- CrV$_{3}$W (C2/m, #12): HISS density of electronic states g(E) within roughly 0.2 eV on either side of the Fermi level 0.815 states/eV per atom
- CuGaMn (P6$_{3}$/mmc, #194): LDA (remark: doubtful: it includes the strain energy of another functional's geometry) enthalpy of formation 0.1 eV/atom
- AgF$_{6}$PdRb$_{2}$ (I4/mmm, #139), neutral Rb vacancy (V$_{Rb}$), 30 atoms/cell: PBEsol average outward relaxation of the first-neighbor shell around the defect 0.066 Å, displacement d$_{max}$ of the most displaced host atom 0.119 Å
- Ti3AuAl2 (P4/mmm), (110) surface, 4.0 Å film: PBEsol work function φ 4.1 eV
- CuZnCr4S8 (F222): r2SCAN density of electronic states g(E) within roughly 0.4 eV on either side of the Fermi level 0.311 states/eV per atom, spin polarization near the Fermi level 75.55 %, largest local spin magnetic moment μ$_{spin}$ 2.851 μB
- orthorhombic terbium cobaltite, (100) facet, 5.5-Å-thick slab: PBEsol magnetization M 1.6 μ_B/atom
- Cu$_{4}$InLa (F$\bar{4}$3m, #216), neutral La vacancy (V$_{La}$), 24 atoms/cell: r2SCAN average outward relaxation of the first-neighbor shell around the defect -0.144 Å, displacement d$_{max}$ of the most displaced host atom 0.468 Å
- FeMnSi (P$\bar{6}$2m, #189), (10$\bar{1}$0) facet, 5.5-Å-thick slab: PBEsol+DMFT long-time d-shell moment in the paramagnet (maximum over sites) 3.345 μB, maximum equal-time d-shell moment 3.527 μB